DFT results

Ti2PtNi2 (space group P4/mbm) / LDA / mean density of states in a window of roughly ±0.2 eV centred on E_F: 0.619 states/eV per atom
ordered Zr0.5Ti1.5CS (11-20) surface (space group P3m1, trigonal), slab thickness = 8.1 Å / MS-B86bl / mean density of states in a window of roughly ±0.2 eV centred on E_F: 0.445 states/eV per atom